First-principles data

| crystal | symmetry | case | functional | remark | result |
|---|---|---|---|---|---|
| CsGaTe2 (cesium gallium telluride) | Ama2, #40 | - | HSE | - | calculated direct gap Eg,dir 2.340 eV |
| ScIn3C3 (scandium indium carbide) | P63/mmc, #194 | - | SCAN+rVV10 | - | CBM effective mass 0.10 m₀ |
| YNi4Cd | F-43m | - | PET-OMat-S (machine-learned potential) | - | bulk modulus 131 GPa |
| Br (elemental bromine) | Cmce, #64 | at 1 GPa | r2SCAN+D3(BJ) | doubtful | hole effective mass (harmonic mean over directions) 2.042 m₀ |
| AgCd2AlS4 (silver cadmium aluminum sulfide) | Aem2, #39 | - | GGA-PBEsol | - | energy relative to the I-42m ordering 33.94 meV per atom |
| Co-Cu compound CoCu3 | P4/nmm, #129 | - | SevenNet-0 (machine-learned potential) | - | cell volume per atom 12 Å^3/atom |
| CuCd2InSe4 (copper cadmium indium selenide) | I-42m, #121 | - | HSE | - | cell volume per atom 27 Å^3/atom |
| alpha-PbO2-type GeO2 | Pbcn | -2% biaxial strain in the (010) plane | HSE | - | longest Ge–neighbour distance in the first coordination sphere 1.940 Å; out-of-plane strain normal to (010) 1.682 % |